formula  method  W_sep [J m-2]  shortest interatomic distance across the interface [Å]  interfacial dipole shift [eV]
LaYO₃(100) [Pnma]/CuAlTe₂(110) [I-42d]  r²SCAN+rVV10  1.45  1.73  -1.46